Calculated properties

r²SCAN+rVV10 gives triclinic La₆OsI₁₀(001) surface (space group P-1, No. 2) (outermost layer I, subsurface I and I, from the bulk band edges) an electron affinity of 3.7 eV.
HSE06 predicts that a (100) slab of monoclinic MgGa$_{2}$V$_{3}$O$_{8}$ (space group No. 12) (outermost layer Ga, subsurface V$_{2}$O$_{4}$, from the bulk band edges) has an electron affinity of 3.1 eV.
r²SCAN+rVV10 gives a (001) slab of orthorhombic potassium hydrogen cyanamide (space group No. 19) (outermost layer H (out of CNH), subsurface N, KC, N, K, N, CN (out of CNH) and H, from the bulk band edges) an electron affinity of 0.5 eV.
r²SCAN+U gives a (001) slab of tetragonal Sr$_{3}$Mn$_{2}$O$_{7}$ (space group No. 139) (outermost layer O, subsurface Sr, from the bulk band edges) an electron affinity of 2.6 eV.
HSE06 predicts that a (010) slab of monoclinic lanthanum pentaphosphide (space group No. 11) (outermost layer P, subsurface a half layer of P, a half layer of P, P and La$_{2}$P$_{2}$, from the bulk band edges) has an electron affinity of 4.1 eV.
HSE06 predicts that a (210) slab of cubic Ca$_{6}$HfO$_{8}$ (space group No. 225) (outermost layer HfO$_{2}$ (out of Ca$_{2}$HfO$_{2}$), subsurface O, from the bulk band edges) has an electron affinity of 0.3 eV.
r²SCAN+rVV10 predicts that a (110) slab of orthorhombic YMgScSe$_{4}$ (space group No. 74) (outermost layer a half layer of Mg, subsurface Se, from the bulk band edges) has an electron affinity of 4.2 eV.
HSE06 predicts that the (100) surface of EuAl3(BO3)4 (space group C2) (ending in O over half a plane of O, AlB, half a plane of O and O, from the bulk band edges) has an electron affinity of 5.2 eV.
HSE06 predicts that a (001) slab of triclinic ZnInGaTeSe$_{3}$ (space group No. 1) (outermost layer a half layer of Te, subsurface Se, from the bulk band edges) has an electron affinity of 4.3 eV.
HSE06 gives a (101) slab of tetragonal gold(I) iodide (space group No. 138) (outermost layer a half layer of Au, subsurface I, from the bulk band edges) an electron affinity of 3.5 eV.
r2SCAN predicts that a (10$\bar{1}$1) slab of rhombohedral La$_{2}$TeF$_{4}$ (space group No. 166) (outermost layer F, subsurface La, from the bulk band edges) has an electron affinity of 2.3 eV.
r2SCAN predicts that the (100) surface of TbN (space group Fm-3m) (ending in TbN over TbN, from the bulk band edges) (remark: 4f levels left out) has an electron affinity of 3.1 eV.
HSE06 predicts that a (100) slab of orthorhombic Mg$_{2}$AsN$_{3}$ (space group No. 36) (outermost layer Mg, subsurface N, from the bulk band edges) has an electron affinity of 1.0 eV.
HSE06 gives the (010) surface of Pb2ZrTiO6 (space group Cm) (ending in half a plane of O over Pb2ZrTiO2, from the bulk band edges) an electron affinity of 2.9 eV.
r²SCAN+rVV10 predicts that the (100) surface of Sn2S3 (space group P21/m) (ending in Sn over S, from the bulk band edges) has an electron affinity of 4.2 eV. As measured, Sn2S3 (Pnma) has an electron affinity of 3.56 eV (single crystal, 300 K, XPS and IPES).
r²SCAN+U gives the (110) surface of K6Co2O5 (space group P42/mnm) (ending in CoO2 over 4 K, from the bulk band edges) an electron affinity of 0.6 eV.